Simulation summary

Au2 N1 S1 Sr6 [P21/c] by r2SCAN+rVV10 → ω_p 1.72 eV, Fermi velocity v_F (rms) 2.36 ×10⁵ m/s, electrical resistivity times electron MFP 41.7 ×10⁻¹⁶ Ω m², minimum plasma frequency 1.59 eV, largest principal plasma frequency 1.95 eV, ρ × λ (best axis) 33.1 ×10⁻¹⁶ Ω m²
B2 La1 N1 Rh2 [I4/mmm] by r2SCAN → C11 297 GPa, C12 163 GPa, C13 158 GPa, C33 337 GPa, C44 76.9 GPa, C66 144 GPa
Pu2 Rb2 Se6 U1 [C2/m] by HSE06 → calculated band gap 1.8 eV
C12H18Br2 [P21/c] by r2SCAN+rVV10 → average QTAIM atomic volume of C 8.4 Å^3, average QTAIM atomic volume of H 6.6 Å^3, average QTAIM atomic volume of Br 34.1 Å^3